Computed values

Calculations on intermetallic CaNi<sub>2</sub>In<sub>2</sub>(100) surface (space group I4/mmm) (thickness t = 4.3 Å) with vdW-DF yield a N(E) within ~0.2 eV of E<sub>F</sub> of 0.702 states/eV per atom. Calculations on intermetallic CoAl<sub>12</sub>(001) surface (space group Im-3) (thickness t = 11.1 Å) with r²SCAN (remark: doubtful: the k-mesh, or the interpolation on it, may be too coarse) yield a N(E) within ~0.2 eV of E<sub>F</sub> of 0.383 states/eV per atom.